Computed values

1. TiCu<sub>3</sub>P<sub>2</sub> (titanium copper phosphide) (space group P2<sub>1</sub>/m, #11): r2SCAN+rVV10 (remark: the magnetic order is undecided) maximum local magnetic moment 0.39 μB, volume magnetization μ<sub>0M</sub> 0.00 T, modulus of the electron spin polarization P(E<sub>F</sub>) 0.00 %, energy of the lowest non-ferromagnetic order relative to the ferromagnetic state -1 meV per magnetic atom
2. Bi<sub>2</sub>SnS<sub>5</sub> (bismuth tin sulfide) (space group P2<sub>1</sub>/m, #11): r2SCAN+rVV10 magnetic moment per atom 0.00 μB/atom